Simulation summary

Task: estimate the DFT (r2SCAN) result for intermetallic YV2Pd9 in P4/mmm.
Answer: magnetic moment 0.00 μB/atom

Q: What does hybrid DFT (HSE06) give for NiVO(PO4)2 in Pnma?
A: The sizes of the largest moments within atomic spheres (Ni) is 1.75 μB and the sizes of the largest moments within atomic spheres (O) is 0.43 μB.

Q: What does DFT (r2SCAN) give for manganese iron cobalt silicide (MnFeCoSi) in F-43m?
A: The interband ε2 (3 eV) is 13 and the interband ε2 (5 eV) is 7.1.

Q: What does DFT (r2SCAN) give for Ti5AlSn2 in I4/mcm?
A: The mean Bader basin volume (Ti) is 13.3 Å³, the mean Bader basin volume (Al) is 21.0 Å³ and the mean Bader basin volume (Sn) is 28.6 Å³.

Task: estimate the r²SCAN+U+rVV10 result for Cu(NH3)2CO3 in P21/c.
Answer: mean Bader basin volume (Cu) 10.8 Å³, mean Bader basin volume (C) 3.2 Å³, mean Bader basin volume (O) 14.8 Å³, mean Bader basin volume (N) 14.5 Å³ and mean Bader basin volume (H) 3.0 Å³

Task: estimate the r²SCAN+U result for Sr3NiInO6 in P21/c.
Answer: mean Bader basin volume (Sr) 15.9 Å³, mean Bader basin volume (Ni) 7.6 Å³, mean Bader basin volume (In) 13.0 Å³ and mean Bader basin volume (O) 13.5 Å³

Q: What does r²SCAN+rVV10 give for bismuth chloride (BiCl) in C2/m?
A: The electrons per atom (filled shells, Bi 6s) is 1.9, the band centre from the valence band top (filled shells, Bi 6s) is -10.46 eV, the electrons per atom (filled shells, Bi 6p) is 2.6, the electrons per atom (filled shells, Cl 3p) is 5.4 and the band centre from the valence band top (filled shells, Cl 3p) is -3.68 eV.

Q: What does r²SCAN+SOC give for manganese vanadium oxide (Mn2VO6) in P42/mnm?
A: The orbital moments (spins along c, Mn) is -0.015 μB, the orbital moments (spins along c, V) is -0.016 μB, the orbital moments (spins along a, Mn) is -0.016 μB and the orbital moments (spins along a, V) is -0.017 μB.

Q: What does DFT (r2SCAN) give for intermetallic HoAuIn in P-62m?
A: The states at Fermi level with spin-orbit coupling is 0.31 per eV per atom.

Task: estimate the DFT (r2SCAN) result for intermetallic TiFePd14 in P4/mmm.
Answer: states at the Fermi level per eV per atom of its element (Ti 3d) 0.39, states at the Fermi level per eV per atom of its element (Fe 3d) 0.57 and states at the Fermi level per eV per atom of its element (Pd 4d) 0.78

Task: estimate the r²SCAN+rVV10 result for TlTaBr6 in C2/c.
Answer: volume 32.2 Å³/atom

Q: What does r²SCAN+rVV10 give for RbMg2PuCl8 in P-1?
A: The formation energy is -2.25 eV/atom.

Task: estimate the r²SCAN+U result for potassium sodium plutonium bromide (KNaPu2Br8) in P2/m.
Answer: band centre from the valence band top (filled shells, Br 4p) -1.78 eV

Task: estimate the DFT (r2SCAN) result for UCuPO in P4/nmm.
Answer: density 9.75 g/cm³

Task: estimate the DFT (r2SCAN) result for Li2Ba2US5 in C2/m.
Answer: electron effective mass 9.60 m_e

Task: estimate the r²SCAN+rVV10 result for potassium calcium mercury antimonide (K2CaHgSb2) in Ibam.
Answer: electrons per atom (filled shells, Sb 5p) 4.6 and band centre from the valence band top (filled shells, Sb 5p) -1.06 eV

Q: What does r²SCAN+rVV10 give for Na2TlAgCl6 in R3?
A: The electron mass (in the ab plane) is 0.71 m_e and the electron mass (along c) is 0.54 m_e.

Task: estimate the DFT (r2SCAN) result for intermetallic Co2Pt9Cu in P4/mmm.
Answer: states at Fermi level with spin-orbit coupling 0.86 per eV per atom and cohesive energy with spin-orbit coupling 5.08 eV/atom

Q: What does DFT (r2SCAN) give for intermetallic Pd4AgAu3 in P2/m?
A: The states at Fermi level with spin-orbit coupling is 0.55 per eV per atom.

Q: What does DFT (r2SCAN) give for intermetallic La2Ga in Pnma?
A: The field gradient Vzz (Ga) is -2.14 ×10²¹ V/m², the field gradient's asymmetry (Ga) is 0.73, the quadrupole coupling size (Ga) is 8.84 MHz and the highest NQR line (Ga) is 4.80 MHz.

Q: What does r²SCAN+rVV10 give for Sc7BBr12 in R-3?
A: The distance to the next valence band of its spin is 0.11 eV.

Q: What does DFT (r2SCAN) give for NaCaGeO3(OH) in P21?
A: The quadrupole coupling size (Ca) is 1.64 MHz, the highest NQR line (Ca) is 0.345 MHz, the field gradient Vzz (Ge) is 8.51 ×10²¹ V/m², the field gradient's asymmetry (Ge) is 0.26, the quadrupole coupling size (Ge) is 40.3 MHz and the highest NQR line (Ge) is 6.68 MHz.

Q: What does r²SCAN+rVV10 give for Rb3Re2OBr10 in I4/mmm?
A: The magnetic moment is 0.00 μB/atom.

Q: What does r²SCAN+SOC give for C6H3Li2N3O7 in P21?
A: The valence spin splitting is 0.00 meV and the conduction spin splitting is 0.00 meV.

Task: estimate the r²SCAN+rVV10 shifted to the HSE06 gap result for Bi3Te2Cl10 in P-1.
Answer: refractive index at 589 nm (at 33° from b) 1.55, refractive index at 589 nm (at 42° from a) 2.25 and refractive index at 589 nm (at 20° from c) 2.57

Task: estimate the r²SCAN+rVV10 result for Cd3AsI3 in Pm.
Answer: electrons per atom (filled shells, Cd 4d) 10, band centre from the valence band top (filled shells, Cd 4d) -8.28 eV, electrons per atom (filled shells, As 4s) 1.8, band centre from the valence band top (filled shells, As 4s) -10.03 eV, electrons per atom (filled shells, As 4p) 4.6 and band centre from the valence band top (filled shells, As 4p) -1.49 eV

Task: estimate the DFT (r2SCAN) result for intermetallic LaRh2Ga in R-3m.
Answer: field gradient Vzz (Ga) 8.70 ×10²¹ V/m², field gradient's asymmetry (Ga) 0.00, quadrupole coupling size (Ga) 36.0 MHz and highest NQR line (Ga) 18.0 MHz

Q: What does hybrid DFT (HSE06) give for calcium niobium vanadium oxide (Ca2NbVO6) in P-1?
A: The calculated band gap is 2.02 eV.

Q: What does r²SCAN+rVV10 give for thallium silver neptunium sulfide (Tl2AgNp3S8) in Cm?
A: The nearest neighbours (Ag–S) is 2.60 Å, the nearest neighbours (Np–S) is 2.63 Å and the nearest neighbours (Tl–S) is 2.97 Å.

Q: What does DFT (r2SCAN) give for radium silver oxide (Ra2AgO3) in Immm?
A: The colour CIELAB (L*) is 47, the colour CIELAB (a*) is 2, the colour CIELAB (b*) is 3 and the colour CIELAB (C*) is 4.

Task: estimate the DFT (r2SCAN) result for intermetallic Ta2Nb3Mo in Cmmm.
Answer: volume 17.6 Å³/atom

Q: What does r²SCAN+rVV10 give for PdSiSeS2 in C2/m?
A: The shear modulus is 12.7 GPa, the Young's modulus is 33.1 GPa, the Poisson ratio is 0.30, the density is 4.24 g/cm³, the hydrostatic bulk modulus is 22.8 GPa and the universal anisotropy index is 5.8.